DFT results

| compound | space group | case | theory | remark | electron affinity [eV] |
|---|---|---|---|---|---|
| BaLaS2F(100) slab | P4/nmm | 6.3 Å thick | PBEsol | - | 3.78 |
| RbNaHg2Br6 | R-3 | (11-20) surface, 3.6 Å film | r2SCAN | doubtful: the cells may differ in a second way, such as a distortion that only some of them made, so their differences needn't come from the stated change | 3.35 |
| Cu2InAlSe4 | I-42m | (100) surface, 8.5 Å film | HSE12 | - | 3.99 |
| ordered AlP0.5Sb0.5(11-20) slab | R3m | 8.2 Å thick | r2SCAN+D3(BJ)-ATM+SOC | - | 4.19 |